Formula	Space group	Case	Theory	Surface energy [J/m²]
Sc2N	R-3m	(0001) surface	DFT-r2SCAN	1.48
C40 TaSi<sub>2</sub>(10-10) slab	-	-	DFT-r2SCAN	2.40
Ta6Mo5Fe	Immm	(123) surface	DFT-r2SCAN	2.85
SrMg5	P6/mmm	(21-30) surface	DFT-r2SCAN	0.75